DFT results

SOGGA gives Ni2Ge3O8 (C2/m) a formation energy of -1.36 eV per atom.
r²SCAN+SOC gives Hf2Ta2C3N (Pmmm) (remark: doubtful: it includes the strain energy of another functional's geometry) a formation energy of -1.10 eV per atom.
PET-OMat-S+D3(BJ) (machine-learned potential) gives HgCu2GeS2Se2 (C2, #5) a formation energy of -0.28 eV per atom.
HSE06 predicts that GaSr5 (P4/mmm, #123) (remark: doubtful: it includes the strain energy of another functional's geometry) has a formation energy of -0.11 eV per atom.
PBEsol gives α′-InAg3 a formation energy of -0.05 eV per atom.
LDA predicts that half-Heusler InLiGe (F-43m, #216) has a formation energy of -0.29 eV per atom.
LDA predicts that AuBaAs2 (Cmcm, #63) (remark: doubtful: it includes the strain energy of another functional's geometry) has a formation energy of -0.71 eV per atom.
SOGGA predicts that LaMg2As2 (P-3m1, #164) has a formation energy of -0.90 eV per atom.